DFT results

| Compound | Space group | Case | Method | Result |
|---|---|---|---|---|
| Sn2S3Te | C2/m | sheet, 2 layers | mTASK | electron affinity 4.76 eV |
| orthorhombic BaYNO (100) | #29 | t_film = 3.6 Å | SevenNet-0+D3(BJ) (machine-learned potential) | surface energy 0.79 J/m² |